DFT results

Compound & Space group & Case & lab value & Theory & Remark & Result \\
\hline
YTeBr & Pmmn & -1% biaxial strain in the (001) plane & - & GW (G0W0 from HSE06) & - & calculated band gap 2.52 eV \\
Co$_2$P$_2$Zr & #164 & - & - & MACE-MPA-0 (machine-learned potential) & - & bulk modulus 152 GPa \\
ordered In$_{0.5}$Ga$_{2.5}$BSb$_4$ & #160 & uniaxially strained by -3% along [11-20] & - & r2SCAN & - & lowest optical phonon at the zone centre (negative if imaginary) 24.20 cm⁻¹ \\
Li2H4O2BrI & Pmm2 & -1% uniaxial strain along [001] & - & mTASK & - & calculated band gap 7.23 eV \\
NaLiAu2Pb2Te4 & P2 & -3% uniaxial strain along [100], other dimensions held & - & PET-OMat-S (machine-learned potential) & - & lowest optical phonon at the zone centre (negative if imaginary) 28.23 cm⁻¹ \\
SnSi4C & Cm & - & - & r2SCAN & - & volume 18.8 Å³/atom \\
ordered Mg$_{0.5}$Hg$_{0.5}$Te & #156 & lattice fixed to that of CdHgTe$_2$ & - & LDA & doubtful: the gap is so narrow that the bands may be crossed or inverted & calculated smallest direct gap 0.100 eV \\
AsH$_2$O$_6$PZr & #143 & - & - & SevenNet-0+D3(BJ) (machine-learned potential) & - & shear modulus (Hill average) 25.15 GPa; Young's modulus (Hill average) 57.01 GPa; highest zone-centre vibration of the computed cell 2498 cm⁻¹; energy of mixing from H2P2ZrO6 and H2As2ZrO6 in the P-3 structure 2.334 meV/atom; Poisson's ratio (Hill average) 0.133 \\
B4 zinc oxide & - & ε$_{biax}$ = +1.6% in the (11-20) plane, all other strains zero & unstrained ZnO (adamantine, P63mc): band gap = 3.3 eV (300 K) & DD-r²SCANH & - & calculated smallest direct gap 2.576 eV \\
BaFeRhP2 & I-4m2 & - & - & PET-OMat-S (machine-learned potential) & - & shear modulus (Hill average) 47.30 GPa; Young's modulus (Hill average) 118.1 GPa; elastic constant C11 173.8 GPa; elastic constant C12 58.69 GPa; elastic constant C13 41.92 GPa; elastic constant C33 101.0 GPa \\
CuIn$_2$ & #129 & - & - & PBEsol & - & formation energy 0.05 eV/atom \\
Pd$_7$Ti & #225 & +1.5% isotropic strain within the (001) plane & - & EAM (force field) & without LO-TO splitting & highest zone-center phonon 269 cm-1 \\